According to rev-vdW-DF2, Ta(NH2)F2 adsorbed on the N-terminated (10-11) surface of ε-TaN has a length of the longest N-H bond within the adsorbed species of 1.03 Å.
At the rev-vdW-DF2 level, adsorbed CH2C(CH)NH2 on β-phase Mo2N(001) with a mixed Mo–N termination (remark: the program warned about an electronic state) shows a length of the longest N-H bond within the adsorbed species of 1.03 Å.